| Crystal | Symmetry | Case | Theory | Remark | Result |
|---|---|---|---|---|---|
| Zn3SeTe2 | Cc | (010) surface, 6.3 Å film | HSE06 | - | calculated lowest direct bandgap 2.566 eV |
| LaLu3Al4O12 (lanthanum lutetium aluminum oxide) | Im-3m | - | HISS | - | calculated E_g 5.5 eV |
| Ta2Hf3S2Se8 | Cm | two-dimensional crystal, 1 ML | r²SCAN+rVV10 | - | work function φ 5.3 eV |
| ordered Cd0.6Zn0.4Se0.4Te0.6 | Cm | Au-for-Cd substitution (next to 4 Se), site fraction 1/9 | HSE06 | doubtful: it includes the strain energy of another functional's geometry | substitutional energy 2.5 eV |
| C7NH3Se | P1 | - | rVV10 | doubtful | effective mass of electrons 0.47 m₀ |
| HfNbMn2 | Fm-3m | (110) surface, 6.5 Å film | HSE06 | - | net magnetic moment μ 1.0 μ_B/atom |
| Cr-Ru compound CrRu | Pm-3m | - | PBEsol+DMFT | - | maximum PM-phase persistent d-shell moment 1.469 Bohr magnetons; maximum instantaneous local moment of a d shell 2.477 Bohr magnetons; quasi-particle mass in units of the bare band mass 2.278 |
| Pt2S3Se | P3m1 | neutral Se-on-S antisite (site 3 of 6), 36-atom cell, from the pure elements | r²SCAN+D3(BJ) | - | E_f 0.1 eV |
| In3PSb2 | Cm | (010) surface, 20.1 Å film | HSE06 | doubtful: it includes the strain energy of another functional's geometry | E_surf 0.4 J m⁻² |
| ScAgGa | P63/mmc | (11-20) surface, 8.9 Å film | PBEsol | - | work function φ 4.3 eV |
| ordered Hg0.25Zn0.25Cd0.5S | Amm2 | - | PBEsol | doubtful | total (electronic + ionic) dielectric constant 13 |
| Mg2Y3In | P-3m1 | Cd substituting for In, 25% Cd | LDA | - | density of states N(E) averaged over approximately E_F ± 0.4 eV 0.912 states/eV per atom |
| ordered Cd0.25Zn0.75Se | Cm | Mg-for-Zn substitution (site 1 of 3), site fraction 1/12 | SevenNet-l3i5 (machine-learned potential) | - | substitutional energy -1.0 eV |
| La-Zn-Ga compound La3Zn2Ga | P4/mmm | Ag-for-Zn substitution, site fraction 1/8 | PBEsol | - | substitutional energy 0.1 eV |
| ordered PbSnSeS0.5Te0.5 | Amm2 | - | r²SCAN+rVV10+SOC | doubtful: the cell and its end members may not have kept one structure | enthalpy of mixing ΔH_mix from the Amm2 end members Pb2Sn2S3Te and Pb2Sn2Se3Te 5.253 meV/atom |
| RaLi2GeSe4(100) | I-42m | 10.5 Å thin film | MS0 | - | IP 5.9 eV |
| ordered Pb4CdTe0.5S1.5Se3 | Pm | - | PBEsol | doubtful: the cell and its end members may not have kept one structure | enthalpy of mixing ΔH_mix from the R3m end members Pb4CdS2Se3 and Pb4CdTe2Se3 9.882 meV/atom |
| Pd3NiSe6 | R3 | S substituting for Se (site 1 of 2), 1 in 24 | r2SCAN | - | cell parameter a 6.385 Å; c lattice constant 16.56 Å; mean distance between the dopant and its 4 nearest neighbours 2.436 Å; change in average atomic volume -0.582 % |
| In3NP2 | I-4m2 | Fe substituting for In (next to 2 N and 2 P), 1 in 15 | HISS | - | calculated max. energy gap near E_F 0.812 eV; calculated occupied-unoccupied gap 0.812 eV; net spin magnetic moment per cell 5 Bohr magnetons; largest local spin magnetic moment μ_spin 3.839 Bohr magnetons |
| La4RuCu3 | Pmm2 | - | HSE06 | - | calculated E_g 0.0 eV |
| ordered SrMg0.5Zn0.5(110) | P4/mmm | 8.2 Å thin film | HSE06 | doubtful: it includes the strain energy of another functional's geometry | E_surf 0.5 J m⁻² |
| CdPb3SeTe3 | Pmmm | neutral Pb monovacancy (site 2 of 2), 32-site supercell | HSE06 | doubtful: the moment doesn't fit the electron count, so bands are partly filled on this k-mesh | calculated occupied-unoccupied gap 0.000 eV; net spin magnetic moment per cell 1.5 Bohr magnetons; largest local spin magnetic moment μ_spin 0.179 Bohr magnetons |
| Ru-Cu-Al compound RuCuAl4 | P4/mmm | neutral Cu monovacancy, +0.75% biaxial strain in the (001) plane, 24-atom supercell | PBEsol | - | density of states N(E) averaged over approximately E_F ± 0.4 eV 0.482 states/eV per atom |
| AuTeH | P-1 | neutral Au monovacancy (2-fold site), 36-site supercell | rVV10 | - | density of states N(E) averaged over approximately E_F ± 0.4 eV 0.170 states/eV per atom |
| Y2SnC (yttrium tin carbide) | P63/mmc | (11-20) surface, 7.2 Å thin film | HSE06 | - | work function φ 2.0 eV |
| Fe7CoB4 (iron cobalt boride) | Amm2 | Cu-for-Fe substitution (site 2 of 5), site fraction 1/21 | r2SCAN | - | substitutional energy 1.0 eV |
| Pd-Au-Sn compound PdAu2Sn4 | C2/m | (110) surface, 3.9 Å thin film | r2SCAN | doubtful | density of states N(E) averaged over approximately E_F ± 0.2 eV 0.503 states/eV per atom |
| RuPS(100) | P21/c | 5.3 Å thin film | HSE06 | - | calculated E_g 0.4 eV |
| Ba2Au3Ga4Ge (barium gold gallium germanide) | P-4m2 | neutral Au monovacancy (4-fold site), 30-site supercell | r²SCAN+SOC | - | density of states N(E) averaged over approximately E_F ± 0.4 eV 0.442 states/eV per atom |
| Ti-Nb-Zn-Sn compound TiNbZnSn | Pmmm | neutral Sn monovacancy, 32-site supercell | r2SCAN | - | mean outward relaxation of the nearest neighbours around the defect -0.069 Å; maximum change in position of a host atom 0.084 Å |
| CaMgGe | P4/nmm | (001) surface, 14.6 Å film | HSE06 | - | mean NN distance 2.912 Å; slab thickness between the outermost nuclei 12.26 Å; shortest interatomic distance 2.787 Å |
| TaRu3B (tantalum ruthenium boride) | Pm-3m | neutral Ta monovacancy, 35-site supercell | r2SCAN | - | mean outward relaxation of the nearest neighbours around the defect 0.101 Å; maximum change in position of a host atom 0.118 Å |